Simulation summary

1. Ga3AlPSb3 in Cm, +1% biaxial strain in the (010) plane: DFT (PBEsol) (remark: without LO-TO splitting) highest optical phonon frequency at Γ 374 cm⁻¹
2. Sn₃GeO₈ in P4̄m2, No. 115, at 2.5 GPa: DFT (PBEsol) (remark: without LO-TO splitting) highest optical phonon frequency at Γ 780 cm⁻¹